DFT results

MACE-MPA-0 (machine-learned potential) run on Al7N5As2 (space group R3m, no. 160) (remark: without LO-TO splitting) finished: highest phonon wavenumber at q = 0 (without LO–TO splitting) = 790 cm-1